Calculated properties

Within PBEsol, the (100) surface plane of tetragonal VAu3 (space group P4/nmm) (4.7 Å film) is found to have an E_surf of 1.40 J m⁻².
Within r²SCAN+SOC, Cl substituting for S (next to 3 Al and 1 Zn) in ZnAl5S8 (space group F-43m) (1 in 32) is found to have a substitution energy E_sub of 0.79 eV.
The (100) surface plane of orthorhombic Rh3In (space group Pmmn) (9.0 Å film) was studied in HSE12 (remark: doubtful: it includes the strain energy of another functional's geometry), where its E_surf equals 1.56 J m⁻².
Zr substituting for U in UReB3 (space group P63/mmc) (1 in 12) was studied in rMS-RPBEl (remark: doubtful: it includes the strain energy of another functional's geometry), where its substitution energy E_sub equals -0.31 eV.
Pb5SnSe4S2 (space group P2/m) was studied in PBEsol, where its mean atomic volume equals 27.1 Å3/atom.
Within r2SCAN, the (100) surface plane of tetragonal HfPt2 (space group I4/mmm) (8.6 Å film) is found to have an E_surf of 2.25 J m⁻².
A thin (100)-oriented layer of Sc4SiPS2 (about 10 Å thick) was studied in HSE06, where its calculated band gap equals 0.00 eV.
Within PBEsol+DMFT, trigonal HfTaNb (space group P3m1) is found to have a calculated band gap of 0.00 eV.